With r2SCAN+rVV10, we obtain for the (011) dipotassium tritelluride surface (space group Cmc2₁) a surface energy γ of 0.31 J/m². Calculations on n = 2 Ruddlesden–Popper Sr₃Ti₂O₇ with Boltzmann equation in r2SCAN+U yield a proportion of κ_lat due to intermode phonon tunnelling at 300 K (Boltzmann transport, r²SCAN+U) of 14.66 %, a r2SCAN+U Boltzmann-transport phonon thermal conductivity anisotropy factor (highest/lowest direction) at T = 300 K of 1.88, a lattice thermal conductivity along the least conductive direction at 300 K (BTE, r2SCAN+U) of 3.22 W/m·K, a mean relative phonon linewidth at 300 K (BTE, r2SCAN+U) of 3.87 % and a r2SCAN+U direction-averaged lattice thermal conductivity κL at 300 K of 5.12 W/m·K. Calculations on Ca₂Pd₃ (space group Immm) with r2SCAN with the coupling to phonons yield a r2SCAN electronic specific heat coefficient γ, including any spin-orbit correction of 4.06 mJ/(mol K²). Calculations on the (114) surface of SrZnH4 (space group I41/a) with DFT-r2SCAN yield a surface energy γ of 0.44 J/m². With r2SCAN+rVV10, we obtain for BaHfN₂ (space group P4/nmm) a maximum acousto-optical figure of merit n⁶p²/(ρv³) for longitudinal sound waves of 23.26 10⁻¹⁵ s³/kg, a maximum Brillouin figure of merit n⁷p²/(ρv) of 209.2 10⁻⁹ m² s/kg, an orientation-averaged dn/dp of 5.23 10⁻³ per GPa and a maximum stress-optic coefficient of 21.5 per TPa. With DFT-r2SCAN, we obtain for the (011) Rb₂Te₃ surface (space group Pnma) an ionization potential (IP) of 3.73 eV. Calculations on Ag2Ga2Se3S (space group C2) (temperature: 300, mass of: S, mass: 79.0) with Boltzmann equation in r2SCAN, with S's mass set to 79 yield a share of κ_lat due to interband phonon tunnelling at 300 K (r2SCAN, Boltzmann equation, mass substitution on one element) of 23.49 %, a Γ_4ph/Γ_total of heat-carrying phonons at 300 K (r2SCAN, BTE, mass of one element changed) of 35.4 %, a κ-weighted median phonon MFP at 300 K with mass substitution on one element (Boltzmann transport, r2SCAN meta-GGA) of 3.8 nm, a κL along a at 300 K (BTE, r2SCAN, one element's mass modified) of 0.60 W/m·K, a b-axis lattice thermal conductivity at 300 K (BTE, r2SCAN) with the atomic mass of one element changed of 0.62 W/m·K and a phonon thermal conductivity in the c direction at 300 K from the BTE with r2SCAN force constants and one element assigned a different mass of 0.54 W/m·K. Calculations on Na₄Sn₂Bi₅ (space group P2/m) with Meep, on r2SCAN+rVV10 yield a wire-grid polarizer extinction ratio at 193 nm of 10.3 dB and a transmittance of the wire-grid polariser at a wavelength of 193 nm of 26 %. With r2SCAN+U, we obtain for Sc₂MoO₆ (space group P4₂/mnm) an enthalpy of formation of -3.04 eV per atom. With DFT-r2SCAN, we obtain for Cu2MnSiS4 (space group I-4) a lowest zone-center optical phonon frequency of 75 1/cm. Calculations on Cr2Sb2O11 (space group R-3m) with r2SCAN+U yield a net magnetic moment μ of 0.00 μB per atom. With DFT-HSE06, we obtain for ZnBe₂Se₃ (space group Imm2) a calculated band gap Eg of 3.39 eV.